When the SiHCl3 adsorption complex on clean Al(111) (coverage 0.91 per nm², intact) is calculated with r2SCAN+rVV10 (remark: partly dissociated, with a bond stretched by over 18%; at best metastable, as a reacted form is lower in r2SCAN+rVV10), the ΔWF on adsorption is 0.62 eV.